First-principles data

compound	system	method	length of the new Si-Cl bond in the product [Å]	length of the new Si-H bond in the product [Å]
(2×1) Si(100) with one hydrogen atom chemisorbed on each atom of the surface dimers	etch step (*Si)2(*SiH)SiH + HCl(g) → (*Si)2SiHCl + *SiH2 (HCl breaking the Si-Si dimer bond; biaxially strained by -2%), 1.14 nm² cell	r2SCAN+rVV10	2.07	1.48